{"formula": "Hf2CS", "sg": "R3m", "xc": "r2SCAN+SOC", "formation energy [eV per atom]": -1.51}
{"formula": "CsSnH", "sg": "P21/m", "xc": "rSCAN", "remark": "doubtful: it includes the strain energy of another functional's geometry", "formation energy [eV per atom]": -0.27}